ordered Ga0.25Al0.75Sb0.5As0.5 (Pm, #6); r²SCAN; average volume per atom: 26 A^3/atom